{"formula": "In2Cu2Sb", "sg": "C2/m", "case": "copper-site platinum (Pt_Cu), on 1 of 12 sublattice sites", "xc": "r²SCAN", "ΔE_sub [eV]": -1.16}
{"formula": "Sn2Si3C2Ge3", "sg": "C2", "xc": "B3LYP", "calculated maximum bandgap in the neighbourhood of the Fermi energy [eV]": 1.119, "calculated occupied-unoccupied gap [eV]": 1.119}
{"formula": "Al5P3As2 (100) surface", "sg": "C2", "case": "13.2 Å slab", "xc": "LDA", "electron affinity (EA) [eV]": 4.90}
{"formula": "Ni3Cu4Mo", "sg": "Pmm2", "xc": "r²SCAN", "bulk elastic modulus [GPa]": 192}